Simulation summary

r²SCAN run on tetragonal Ga3LiAs2Te2(001) surface (P-4m2) finished: surface energy per unit area = 0.40 J/m^2
HSEsol run on monoclinic TiSi2O6 (C2/c) finished: cell volume per atom = 11.4 Å³/atom